{"formula": "trigonal Ti3TeCl7", "sg": "P3m1", "xc": "r²SCAN+U+rVV10", "density [g/cm³]": 3.05, "formation energy with spin-orbit coupling [eV/atom]": -1.698}
{"formula": "Fe6OF11", "sg": "Amm2", "xc": "r²SCAN+U", "site moments (O) [μB]": 0.28}
{"formula": "Au2ZnGa", "sg": "P4/mmm", "xc": "r2SCAN", "states at Fermi level with spin-orbit coupling [per eV per atom]": 0.27}
{"formula": "hexagonal Ca3ZnGa3Ge2", "sg": "P-62m", "xc": "r2SCAN", "states at the Fermi level per eV per atom of its element (Ca 3d)": 0.20, "states at the Fermi level per eV per atom of its element (Zn 3d)": 0.019, "states at the Fermi level per eV per atom of its element (Ga 4s)": 0.10, "states at the Fermi level per eV per atom of its element (Ga 4p)": 0.26, "states at the Fermi level per eV per atom of its element (Ge 4s)": 0.036, "states at the Fermi level per eV per atom of its element (Ge 4p)": 0.29}
{"formula": "orthorhombic Sc2Zn3Si", "sg": "Fmmm", "xc": "r2SCAN", "nearest neighbours (Zn–Si) [Å]": 2.42, "nearest neighbours (Sc–Zn) [Å]": 2.92}
{"formula": "CsCeCu2Cl8", "sg": "C2/m", "xc": "r²SCAN+U", "nearest neighbours (Cu–Cl) [Å]": 2.16, "nearest neighbours (Ce–Cl) [Å]": 2.78, "nearest neighbours (Cs–Cl) [Å]": 3.44}
{"formula": "trigonal FeAlTeO6", "sg": "P-31c", "xc": "r²SCAN+U", "mean spins with what they induce (Fe) [μB]": 5}
{"formula": "tetragonal Ti4IrSb2", "sg": "I4/mcm", "xc": "r2SCAN", "energy of formation [eV per atom]": -0.64}